{"formula": "Ba3Ir(CN)3", "sg": "P63/m, No. 176", "case": "temperature: 300", "xc": "Boltzmann equation in r²SCAN", "directionally averaged lattice thermal conductivity κ_L at room temperature from the r2SCAN phonon BTE [W/m-K]": 1.86}
{"formula": "ZrNCl", "sg": "R-3m", "case": "temperature: 300", "xc": "Boltzmann equation in r²SCAN+rVV10", "directionally averaged lattice thermal conductivity κ_L at room temperature from the r2SCAN phonon BTE [W/m-K]": 14.00}
{"formula": "LaYO2I2", "sg": "P4mm, No. 99", "case": "temperature: 300", "xc": "Boltzmann equation in r²SCAN+rVV10", "directionally averaged lattice thermal conductivity κ_L at room temperature from the r2SCAN phonon BTE [W/m-K]": 4.36}
{"formula": "TiGe2O6", "sg": "P42/mnm", "case": "temperature: 300, grain: 20", "xc": "Boltzmann equation in r²SCAN", "directionally averaged lattice thermal conductivity κ_L at room temperature from the r2SCAN phonon BTE [W/m-K]": 17.17, "lowest directional κ_L at room temperature (r2SCAN, phonon BTE) [W/m-K]": 15.84, "anisotropy factor κ_lat(max)/κ_lat(min) at room temperature from the BTE with the r2SCAN meta-GGA": 1.25, "average relative linewidth ⟨Γ/ω⟩ at room temperature from the r2SCAN phonon Boltzmann equation [%]": 1.7, "ratio of coherence conductivity κ_c to total lattice thermal conductivity κ_L at room temperature (BTE with the r2SCAN functional) [%]": 4, "lattice contribution to the thermal conductivity κ_lat (300 K, 20 nm grains, r2SCAN) [W/m-K]": 6.8}
{"formula": "CaCl2-type platinic oxide", "case": "temperature: 300, grain: 20", "xc": "Boltzmann equation in r²SCAN", "directionally averaged lattice thermal conductivity κ_L at room temperature from the r2SCAN phonon BTE [W/m-K]": 124.68, "lowest directional κ_L at room temperature (r2SCAN, phonon BTE) [W/m-K]": 88.69, "anisotropy factor κ_lat(max)/κ_lat(min) at room temperature from the BTE with the r2SCAN meta-GGA": 2.17, "average relative linewidth ⟨Γ/ω⟩ at room temperature from the r2SCAN phonon Boltzmann equation [%]": 0.3, "ratio of coherence conductivity κ_c to total lattice thermal conductivity κ_L at room temperature (BTE with the r2SCAN functional) [%]": 0.0, "lattice contribution to the thermal conductivity κ_lat (300 K, 20 nm grains, r2SCAN) [W/m-K]": 17.2}
{"formula": "lanthanum diselenide", "sg": "P21/c, No. 14", "xc": "Boltzmann equation in r²SCAN+rVV10", "directionally averaged lattice thermal conductivity κ_L at room temperature from the r2SCAN phonon BTE [W/m-K]": 2.52}
{"formula": "CsPdTe2", "sg": "C2/m, No. 12", "case": "temperature: 300", "xc": "Boltzmann equation in r²SCAN+rVV10", "directionally averaged lattice thermal conductivity κ_L at room temperature from the r2SCAN phonon BTE [W/m-K]": 0.39, "lowest directional κ_L at room temperature (r2SCAN, phonon BTE) [W/m-K]": 0.25, "anisotropy factor κ_lat(max)/κ_lat(min) at room temperature from the BTE with the r2SCAN meta-GGA": 2.08, "mean phonon Γ/ω (r2SCAN+vdW, 300 K) [%]": 4.2, "wave-like tunneling fraction of the lattice thermal conductivity at room temperature from r2SCAN with van der Waals corrections [%]": 23}
{"formula": "alpha-PbAlO(BO3)", "case": "temperature: 300", "xc": "Boltzmann equation in r²SCAN", "directionally averaged lattice thermal conductivity κ_L at room temperature from the r2SCAN phonon BTE [W/m-K]": 5.10, "lowest directional κ_L at room temperature (r2SCAN, phonon BTE) [W/m-K]": 4.29, "anisotropy factor κ_lat(max)/κ_lat(min) at room temperature from the BTE with the r2SCAN meta-GGA": 1.50, "mode-averaged phonon linewidth normalized by frequency at room temperature with the r2SCAN meta-GGA [%]": 1.7, "wave-like tunneling fraction of the lattice thermal conductivity at room temperature calculated with r2SCAN [%]": 8}
{"formula": "lithium aluminum tetrafluoride", "sg": "C2/c, No. 15", "case": "temperature: 300", "xc": "Boltzmann equation in r²SCAN", "directionally averaged lattice thermal conductivity κ_L at room temperature from the r2SCAN phonon BTE [W/m-K]": 6.34}
{"formula": "BiSbO3", "sg": "P21/c, No. 14", "case": "temperature: 300", "xc": "Boltzmann equation in r²SCAN", "directionally averaged lattice thermal conductivity κ_L at room temperature from the r2SCAN phonon BTE [W/m-K]": 1.43}
{"formula": "La2O2Te", "sg": "I4/mmm", "case": "temperature: 300", "xc": "Boltzmann equation in r²SCAN+rVV10", "directionally averaged lattice thermal conductivity κ_L at room temperature from the r2SCAN phonon BTE [W/m-K]": 8.96}
{"formula": "Hg2As3Br", "sg": "C2/c, No. 15", "case": "temperature: 300", "xc": "Boltzmann equation in r²SCAN+rVV10", "directionally averaged lattice thermal conductivity κ_L at room temperature from the r2SCAN phonon BTE [W/m-K]": 1.16}
{"formula": "Ba3Rh(CN)3", "sg": "P63/m, No. 176", "case": "temperature: 300", "xc": "Boltzmann equation in r²SCAN", "directionally averaged lattice thermal conductivity κ_L at room temperature from the r2SCAN phonon BTE [W/m-K]": 1.82}
{"formula": "ZrSn2O6", "sg": "Pnnm, No. 58", "case": "temperature: 300, grain: 20", "xc": "Boltzmann equation in r²SCAN", "directionally averaged lattice thermal conductivity κ_L at room temperature from the r2SCAN phonon BTE [W/m-K]": 26.54, "lowest directional κ_L at room temperature (r2SCAN, phonon BTE) [W/m-K]": 19.55, "anisotropy factor κ_lat(max)/κ_lat(min) at room temperature from the BTE with the r2SCAN meta-GGA": 1.89, "average relative linewidth ⟨Γ/ω⟩ at room temperature from the r2SCAN phonon Boltzmann equation [%]": 1.1, "ratio of coherence conductivity κ_c to total lattice thermal conductivity κ_L at room temperature (BTE with the r2SCAN functional) [%]": 4, "lattice contribution to the thermal conductivity κ_lat (300 K, 20 nm grains, r2SCAN) [W/m-K]": 8.5}
{"formula": "SmOBr", "sg": "P4/nmm", "case": "temperature: 300", "xc": "Boltzmann equation in r²SCAN+rVV10", "directionally averaged lattice thermal conductivity κ_L at room temperature from the r2SCAN phonon BTE [W/m-K]": 6.54, "lowest directional κ_L at room temperature (r2SCAN, phonon BTE) [W/m-K]": 1.45, "lattice thermal conductivity anisotropy κ_max/κ_min at room temperature (dispersion-corrected r2SCAN)": 6.3, "mean phonon Γ/ω (r2SCAN+vdW, 300 K) [%]": 1.5, "ratio of coherence conductivity κ_c to total lattice thermal conductivity κ_L at room temperature (BTE with the r2SCAN functional) [%]": 2}
{"formula": "PdSeS", "sg": "P21, No. 4", "xc": "Boltzmann equation in r²SCAN+rVV10", "directionally averaged lattice thermal conductivity κ_L at room temperature from the r2SCAN phonon BTE [W/m-K]": 15.22, "lowest directional κ_L at room temperature (r2SCAN, phonon BTE) [W/m-K]": 3.10, "ratio of coherence conductivity κ_c to total lattice thermal conductivity κ_L at room temperature (BTE with the r2SCAN functional) [%]": 0.0}